Simulation summary

r²SCAN+rVV10 gives monoclinic BaSn$_2$O$_2$(OH)$_2$ (P2$_1$/m, no. 11) an O–H nearest-neighbor distance of 0.97 Å, a Sn–O nearest-neighbor distance of 2.05 Å and a Ba–O nearest-neighbor distance of 2.66 Å. r²SCAN gives cubic Zr$_4$C$_3$N (Pm-3m, no. 221) a Zr–C nearest-neighbor distance of 2.34 Å and a Zr–N nearest-neighbor distance of 2.34 Å. r²SCAN gives monoclinic EuSnF$_7$ (P2$_1$, no. 4) a Sn–F nearest-neighbor distance of 1.96 Å and a Eu–F nearest-neighbor distance of 2.21 Å. r²SCAN gives hexagonal Ca$_3$La$_3$(BO$_3$)$_5$ (P6$_3$mc, no. 186) a B–O nearest-neighbor distance of 1.36 Å, a Ca–O nearest-neighbor distance of 2.31 Å and a La–O nearest-neighbor distance of 2.50 Å. r²SCAN predicts that Tl6TeO12 (R-3) has a Te–O nearest-neighbor distance of 1.94 Å and a Tl–O nearest-neighbor distance of 2.13 Å. r²SCAN+U gives monoclinic AgFe(SO$_4$)$_2$ (C2/m, no. 12) a S–O nearest-neighbor distance of 1.44 Å, a Fe–O nearest-neighbor distance of 1.97 Å and an Ag–O nearest-neighbor distance of 2.40 Å. r²SCAN predicts that orthorhombic LiLa$_2$HO$_3$ (Immm, no. 71) has a Li–H nearest-neighbor distance of 1.78 Å, a Li–O nearest-neighbor distance of 1.89 Å and a La–O nearest-neighbor distance of 2.41 Å. r²SCAN+rVV10 gives orthorhombic BaLaAgSe$_2$S (Cmcm, no. 63) an Ag–S nearest-neighbor distance of 2.60 Å, an Ag–Se nearest-neighbor distance of 2.63 Å, a La–S nearest-neighbor distance of 2.90 Å and a Ba–S nearest-neighbor distance of 3.17 Å.